Simulation summary

Calculations on Cu4ScSn (space group F-43m) with SevenNet-0 (machine-learned potential) yield an E_f of -0.28 eV/atom.